DFT results

Within r²SCAN, tetragonal Y2RhPt3Ge4 (space group P-4m2, tetragonal) is found to have an interband ε2 (0.5 eV) of 40, an interband ε2 (0.75 eV) of 26, an interband ε2 (1 eV) of 24, an interband ε2 (1.25 eV) of 21, an interband ε2 (1.5 eV) of 21 and an interband ε2 (2 eV) of 16.
cubic BaPt4In (space group F-43m, cubic) was studied in r²SCAN, where its interband ε2 (0.5 eV) equals 34, its interband ε2 (0.75 eV) equals 43, its interband ε2 (1 eV) equals 39, its interband ε2 (1.25 eV) equals 21, its interband ε2 (1.5 eV) equals 23 and its interband ε2 (2 eV) equals 27.
trigonal V4Mn2Fe3 (space group P-3m1, trigonal) was studied in r²SCAN, where its interband ε2 (0.5 eV) equals 71, its interband ε2 (0.75 eV) equals 57, its interband ε2 (1 eV) equals 47, its interband ε2 (1.25 eV) equals 34, its interband ε2 (1.5 eV) equals 27 and its interband ε2 (2 eV) equals 21.
Within r²SCAN, monoclinic CaPt2In2 (space group P21/m, monoclinic) is found to have an interband ε2 (3 eV) of 8.4 and an interband ε2 (5 eV) of 4.9.
Within r²SCAN, BaGaGe (space group P63/mmc) is found to have an interband ε2 (3 eV) of 13 and an interband ε2 (5 eV) of 7.0.
orthorhombic Cu6Zn6In (space group Immm, orthorhombic) was studied in r²SCAN, where its interband ε2 (0.5 eV) equals 49, its interband ε2 (0.75 eV) equals 75, its interband ε2 (1 eV) equals 85, its interband ε2 (1.25 eV) equals 69, its interband ε2 (1.5 eV) equals 52 and its interband ε2 (2 eV) equals 25.
Within r²SCAN, tetragonal Ba2PdGa3Sn4 (space group P-4m2, tetragonal) is found to have an interband ε2 (0.5 eV) of 71, an interband ε2 (0.75 eV) of 42, an interband ε2 (1 eV) of 33, an interband ε2 (1.25 eV) of 26, an interband ε2 (1.5 eV) of 23 and an interband ε2 (2 eV) of 19.
Within r²SCAN, orthorhombic La3Ir4Zn4 (space group Immm, orthorhombic) is found to have an interband ε2 (3 eV) of 15 and an interband ε2 (5 eV) of 6.9.
tetragonal ThGeTe (space group I4/mmm, tetragonal) was studied in r2SCAN+rVV10, where its interband ε2 (0.5 eV) equals 13, its interband ε2 (0.75 eV) equals 2.9, its interband ε2 (1 eV) equals 2.5, its interband ε2 (1.25 eV) equals 3.6, its interband ε2 (1.5 eV) equals 9.4 and its interband ε2 (2 eV) equals 7.3.
rhombohedral Co2IrPt (space group R-3m, rhombohedral) was studied in r²SCAN, where its interband ε2 (0.5 eV) equals 79, its interband ε2 (0.75 eV) equals 69, its interband ε2 (1 eV) equals 57, its interband ε2 (1.25 eV) equals 45, its interband ε2 (1.5 eV) equals 37 and its interband ε2 (2 eV) equals 27.
Within r2SCAN+rVV10, La2AgSb4 (space group P-4m2) is found to have an interband ε2 (0.5 eV) of 25, an interband ε2 (0.75 eV) of 26, an interband ε2 (1 eV) of 24, an interband ε2 (1.25 eV) of 12, an interband ε2 (1.5 eV) of 10 and an interband ε2 (2 eV) of 8.0.
orthorhombic Y3BC3 (space group Cmcm, orthorhombic) was studied in r²SCAN, where its interband ε2 (0.5 eV) equals 5.5, its interband ε2 (0.75 eV) equals 5.4, its interband ε2 (1 eV) equals 8.8, its interband ε2 (1.25 eV) equals 11, its interband ε2 (1.5 eV) equals 11 and its interband ε2 (2 eV) equals 8.0.
Within r²SCAN, rhombohedral Hf2InN (space group R-3m, rhombohedral) is found to have an interband ε2 (3 eV) of 15 and an interband ε2 (5 eV) of 5.7.
YInSn2 (space group P4/mmm) was studied in r²SCAN, where its interband ε2 (3 eV) equals 12 and its interband ε2 (5 eV) equals 6.3.
Ti2Ir3Al2 (space group R-3m) was studied in r²SCAN, where its interband ε2 (3 eV) equals 20 and its interband ε2 (5 eV) equals 11.
Within r²SCAN, tetragonal La4Ag2N (space group I4/mmm, tetragonal) is found to have an interband ε2 (0.5 eV) of 45, an interband ε2 (0.75 eV) of 28, an interband ε2 (1 eV) of 25, an interband ε2 (1.25 eV) of 17, an interband ε2 (1.5 eV) of 16 and an interband ε2 (2 eV) of 13.
Ca2RhPt3Ga4 (space group P-4m2) was studied in r²SCAN, where its interband ε2 (0.5 eV) equals 71, its interband ε2 (0.75 eV) equals 68, its interband ε2 (1 eV) equals 40, its interband ε2 (1.25 eV) equals 26, its interband ε2 (1.5 eV) equals 27 and its interband ε2 (2 eV) equals 18.
hexagonal Sc2PtAl3 (space group P63/mmc, hexagonal) was studied in r²SCAN, where its interband ε2 (3 eV) equals 11 and its interband ε2 (5 eV) equals 12.
tetragonal CaAl6 (space group P4/nbm, tetragonal) was studied in r²SCAN, where its interband ε2 (0.5 eV) equals 111, its interband ε2 (0.75 eV) equals 59, its interband ε2 (1 eV) equals 42, its interband ε2 (1.25 eV) equals 38, its interband ε2 (1.5 eV) equals 26 and its interband ε2 (2 eV) equals 33.
Within r²SCAN, monoclinic Cu5Au4Zn2 (space group P2/m, monoclinic) is found to have an interband ε2 (3 eV) of 9.1 and an interband ε2 (5 eV) of 5.0.
tetragonal VFe4Co (space group P4/mmm, tetragonal) was studied in r²SCAN, where its interband ε2 (3 eV) equals 24 and its interband ε2 (5 eV) equals 6.4.
Within r²SCAN, orthorhombic LaPd6Au6 (space group Immm, orthorhombic) is found to have an interband ε2 (3 eV) of 11 and an interband ε2 (5 eV) of 6.2.
Ra2CaRuO6 (space group Fm-3m) was studied in r²SCAN, where its interband ε2 (3 eV) equals 5.9 and its interband ε2 (5 eV) equals 0.13.
Within r²SCAN, Sr2Pt2Ag (space group C2/c) is found to have an interband ε2 (0.5 eV) of 35, an interband ε2 (0.75 eV) of 30, an interband ε2 (1 eV) of 23, an interband ε2 (1.25 eV) of 15, an interband ε2 (1.5 eV) of 14 and an interband ε2 (2 eV) of 12.
hexagonal WRuB4 (space group P-6m2, hexagonal) was studied in r²SCAN, where its interband ε2 (3 eV) equals 15 and its interband ε2 (5 eV) equals 11.
cubic ordered Zr0.75Ti0.25N (space group Pm-3m, cubic) was studied in r²SCAN, where its interband ε2 (3 eV) equals 1.7 and its interband ε2 (5 eV) equals 5.9.
orthorhombic Ba2Zn3Al5 (space group Ibam, orthorhombic) was studied in r²SCAN, where its interband ε2 (0.5 eV) equals 39, its interband ε2 (0.75 eV) equals 24, its interband ε2 (1 eV) equals 17, its interband ε2 (1.25 eV) equals 17, its interband ε2 (1.5 eV) equals 20 and its interband ε2 (2 eV) equals 21.
tetragonal Au3Cd (space group I4/mmm, tetragonal) was studied in r²SCAN, where its interband ε2 (0.5 eV) equals 153, its interband ε2 (0.75 eV) equals 52, its interband ε2 (1 eV) equals 20, its interband ε2 (1.25 eV) equals 9.4, its interband ε2 (1.5 eV) equals 5.1 and its interband ε2 (2 eV) equals 4.4.
Within r²SCAN, hexagonal HfTi4Sn (space group P6/mmm, hexagonal) is found to have an interband ε2 (3 eV) of 16 and an interband ε2 (5 eV) of 9.8.
cubic GdPt4In (space group F-43m, cubic) was studied in r²SCAN, where its interband ε2 (0.5 eV) equals 73, its interband ε2 (0.75 eV) equals 39, its interband ε2 (1 eV) equals 27, its interband ε2 (1.25 eV) equals 30, its interband ε2 (1.5 eV) equals 27 and its interband ε2 (2 eV) equals 28.
orthorhombic Y2AuZn5 (space group Cmcm, orthorhombic) was studied in r²SCAN, where its interband ε2 (0.5 eV) equals 92, its interband ε2 (0.75 eV) equals 74, its interband ε2 (1 eV) equals 57, its interband ε2 (1.25 eV) equals 40, its interband ε2 (1.5 eV) equals 26 and its interband ε2 (2 eV) equals 12.
Within r²SCAN, GdSi2 (space group P6/mmm) is found to have an interband ε2 (3 eV) of 11 and an interband ε2 (5 eV) of 8.7.